Within AM05, VGe2 (No. 139) (remark: doubtful: it includes the strain energy of another functional's geometry) is found to have a relative total energy (Fddd phase taken as zero) of 0.220 meV atom⁻¹.
Within r2SCAN+rVV10, Y3CoAg2 (No. 123) is found to have a N(E) within ~0.2 eV of E_F of 0.623 states/eV per atom, a spin polarization around the Fermi energy of 12.28 % and a largest on-site spin moment of 1.535 Bohr magnetons.
Ca8Zn6CdSn (Cmmm) was studied in r²SCAN, where its cell volume per atom equals 25 Å³/atom.
CoTi2VO6 (No. 146) was studied in r²SCAN, where its net magnetization equals 0.0 μB per atom.
Within HSE, CoIn2Ni2 (No. 107) (remark: doubtful: it includes the strain energy of another functional's geometry) is found to have a formation enthalpy of -0.1 eV atom⁻¹.
Within rev-vdW-DF2, NbS2 (No. 187) is found to have a cell volume per atom of 19 Å³/atom.
CsAuMnTe2 (Cmme) (spins 120° spiral) was studied in LDA+U, where its largest on-site spin moment equals 4.479 Bohr magnetons and its ΔE vs. the calculation with initially parallel spins equals -73.03 meV per Mn atom.
Within optB88-vdW, Y3TiCo8 (No. 160) is found to have a N(E) within ~0.4 eV of E_F of 1.402 states/eV per atom and a largest on-site spin moment of 0.000 Bohr magnetons.
Within HSE, Cs2BaTe2 (No. 72) (on the lattice of Cs2PbTe2) is found to have a calculated lowest direct bandgap of 3.043 eV and a hole effective mass (harmonic mean over directions) of 1.081 m₀.
Ga3BN2Sb2 (Pm) was studied in rVV10, where its N(E) within ~0.2 eV of E_F equals 0.272 states/eV per atom.
Ti3Si4C7 (No. 160) was studied in rSCAN, where its calculated band-gap energy equals 1.0 eV.
Pt7Sn (No. 225) was studied in DFT-LDA, where its cell volume per atom equals 15 Å³/atom.